Simulation summary

Compound & Symmetry & Theory & Remark & Magnetic moment [μB per atom] \\
\hline
Zr2AlSi2 & Immm & DFT (r2SCAN) & - & 0.0 \\
AcSBr & P2$_1$/c, #14 & r²SCAN+rVV10 & - & 0.0 \\
Cu2HgGeTe2Se2 & C2 & r²SCAN+rVV10 & - & 0.0 \\
hafnium tritelluride (HfTe$_3$) & P2$_1$/m, #11 & r²SCAN+rVV10 & - & 0.0 \\
Ba$_2$CaSnTe$_4$ & Pmc2$_1$, #26 & hybrid DFT (HSE06) & - & 0.0 \\
Si$_{18}$S$_{35}$ & P1, #1 & r²SCAN+rVV10 & - & 0.0 \\
La23PdO24(O2)12 & Pm & DFT (r2SCAN) & the magnetic order is undecided & 0.0 \\
dilead trioxide (Pb$_2$O$_3$) & P$\bar{3}$1m, #162 & DFT (r2SCAN) & - & 0.0 \\
CaPdSn$_2$O$_6$ & Cmmm, #65 & r²SCAN+rVV10 & - & 0.0 \\
Hf3Ti2Ta7Au3 & Cmmm & DFT-PBEsol & - & 0.0 \\
Zr$_3$Ni$_6$Si$_2$ & Im$\bar{3}$m, #229 & DFT (r2SCAN) & the magnetic order is undecided & 0.1 \\
CsSc3O5 & C2/m & r²SCAN+rVV10 & - & 0.0 \\
CrPt$_4$Ga$_2$ & Ibam, #72 & DFT (r2SCAN) & - & 0.0 \\
Zn$_2$SnGeN$_4$ & Pmn2$_1$, #31 & r²SCAN+rVV10 & - & 0.0 \\
Ta3Sb5O16 & P-1 & DFT (r2SCAN) & - & 0.0 \\
K2CuVSe4 & Fddd & r²SCAN+rVV10 & - & 0.0 \\